DFT results

transition-state theory on HSE06-D3(BJ)//r2SCAN+rVV10 gives tricarbonyl(trimethylenemethane)ruthenium adsorbed on a full inhibitor layer of (dimethylamino)trimethylsilane (bound by SiMe3(NMe2) + H* → SiC3H9* + C2H7N; 2.5 per nm²), less one molecule per cell, on α-cristobalite SiO2(101) with 4.9 single silanols per nm² (1.63 nm² cell, gas at 10 Pa) (remark: not checked against measurements; with estimated vibrations) a log10 of the equilibrium site occupancy (fraction of sites) by the intact molecule at 250 °C, neglecting reactions of -7.0.
r2SCAN+rVV10 predicts that the reaction Hf(NMe2)4 → C8H23HfN4* + H* (by C-H scission; Hf(NMe2)4 = tetrakis(dimethylamido)hafnium) at a full inhibitor layer of phenol (bound by phenol → C6H5O* + ½ H2; 2.5 per nm²), less one molecule per cell, on bare Ru(0001) (1.57 nm² cell) (remark: an unconfirmed saddle) has a transition-state Bader charge of the reacting Ru atom of 0.05 e, a transition-state Bader charge of the reacting C atom of 0.34 e and a transition-state Bader charge of the reacting H atom of -0.12 e.
transition-state theory on rev-vdW-DF2//r2SCAN+rVV10 gives the reaction C4H10N* + H2 → BuNH2 + H* at a full inhibitor layer of butylamine (bound by BuNH2 → C4H10N* + ½ H2; 5.6 per nm²) on bare TiN(100) surface (1.78 nm² slab cell, gas phase at 10 Pa) (remark: r2SCAN+rVV10 missed its lab check on layers' densities and losses; with estimated vibrations) a base-10 logarithm of the unimolecular rate constant from the adsorbed state in s⁻¹ at 250 °C of 9.8.
transition-state theory on optB88-vdW//r2SCAN+rVV10 gives tris(methylcyclopentadienyl)yttrium adsorbed on a full inhibitor layer of butanethiol (bound by BuSH + OH* → C4H9S* + H2O; 3.3 per nm²) on amorphous HfO2 with 6.7 OH per nm² (1.19 nm² cell) (remark: not checked against measurements; crowded by its periodic images; one patch of a glass that a learned potential made; with estimated vibrations) an E_a(molecular desorption, 250 °C) in the Arrhenius rate law of 1.15 eV, a common logarithm of k_des in s⁻¹ for the molecularly adsorbed species leaving intact at 150 °C of 4.5, a common logarithm of k_des in s⁻¹ for the molecularly adsorbed species leaving intact at 250 °C of 7.1 and a common logarithm of k_des in s⁻¹ for the molecularly adsorbed species leaving intact at 350 °C of 8.9.
r2SCAN+rVV10 predicts that AlCl3 adsorbed on a full inhibitor layer of aniline (bound by aniline → C6H6N* + ½ H2; 2.7 per nm²), less one molecule per cell, on W(110) (clean surface) (1.48 nm² supercell) (remark: not checked against measurements) has an E_ads of the molecule (negative = bound) of -3.33 eV.
transition-state theory on rev-vdW-DF2//r2SCAN+rVV10 predicts that the reaction Ru(tmm)(CO)3 → Ru(tmm)(CO)2* + CO* (Ru(tmm)(CO)3 = tricarbonyl(trimethylenemethane)ruthenium) at a full inhibitor layer of aniline (bound by aniline → C6H6N* + ½ H2; 5.4 per nm²), less one molecule per cell, on bare Cu(111) (1.48 nm² cell, gas at 10 Pa) (remark: not checked against measurements; a surface atom is drawn up, over an unknown barrier; from a constrained structure, not a true saddle; with estimated vibrations) has a base-10 logarithm of the unimolecular rate constant from the adsorbed state in s⁻¹ at 250 °C of -17.5.